Calculated properties

- overall ALD reaction Ru(PF3)5(g) + 15 HCHO(g) → Ru(s) + 15 CO(g) + 5 PH3(g) + 15 HF(g): CCSD(T) with measured sublimation enthalpies reaction enthalpy at 298 K 8.83 eV
- net reaction Mo(CH2CHCHCH2)3(gas) + 3 CH3CH2OH(gas) → Mo(solid) + 3 CH3CHO(gas) + 6 C2H4(gas): CCSD(T) with measured sublimation enthalpies reaction enthalpy at 298 K 1.72 eV
- reaction Rh(C2H4)2Cp(g) + 25/2 N2O(g) → Rh(s) + 2 C2H4(g) + 5 CO2(g) + 25/2 N2(g) + 5/2 H2O(g): ωB97M(2) with measured sublimation enthalpies (remark: the same calculation in ωB97M-V missed its lab check) reaction enthalpy at 298 K -38.20 eV